Computed values

vdW-DF-cx gives NbS2Sb [P6_3/mmc] a magnetic moment per atom of 0.00 μB per atom.

r²SCAN+rVV10 gives I4Rb2Zn [P2_1/m] a magnetic moment per atom of 0.00 μB per atom.

r²SCAN predicts that Mo2ReTc [Ama2] has a magnetic moment per atom of 0.00 μB per atom.

r²SCAN predicts that Ga2S3 [Imm2] has a magnetic moment per atom of 0.00 μB per atom.